Calculated properties

ωB97X-D3(BJ) run on the gas-phase protolysis W(CH3)4(NH2)2 + NH3 → W(CH3)3(NH2)3 + CH4 finished: W-N bond length in the first product (bond formed by the reaction) = 2.00 angstrom, Mayer's bond order for the new tungsten-nitrogen bond in the first-listed product = 1.22, Hirshfeld stockholder charge on the first product's tungsten atom = 0.65 e, length of the new hydrogen–carbon bond in the second reaction product = 1.10 angstrom, Mayer bond order of the new H-C bond in the second product = 1.00
ωB97X-D3(BJ) run on gas-phase protolysis W((CH3)3CN)2(N(CH3)2)2 + CH3OH → W((CH3)3CN)2(N(CH3)2)(CH3O) + HN(CH3)2 finished: r(W–N) of the reacting bond in the first reactant = 1.97 angstrom, Mayer bond order (MBO) of the reactive W–N bond in the first reactant = 1.06, Hirshfeld charge of W in the first reactant = 0.65 e, separation between the H and O atoms of the second reactant's reacting bond = 0.96 angstrom, MBO of the reacting H–O bond in reactant 2 = 0.98